DFT results

When NaZnSb (P4/nmm) (+1% biaxial strain in the (001) plane) is calculated with DFT (PBEsol), the electronic density of states near the Fermi level (within about 0.2 eV) is 0.120 states/eV per atom, the direction-averaged Drude plasma frequency is 1.855 eV, the intraband plasma energy for polarisation parallel to the basal plane is 2.231 eV, the Drude plasma energy ħω_p along the c axis is 0.607 eV, the directionally averaged resistivity–mean free path product is 77.20 10⁻¹⁶ Ω m² and the in-plane ρ$_0$ × λ (⊥ c) is 56.42 10⁻¹⁶ Ω m².
When delta-niobium mononitride is calculated with r2SCAN meta-GGA, the electronic density of states near the Fermi level (within about 0.2 eV) is 0.433 states/eV per atom, the average Fermi velocity is 8.991 10⁵ m/s and the total energy with respect to the P63/mmc structure is 204.2 meV atom⁻¹.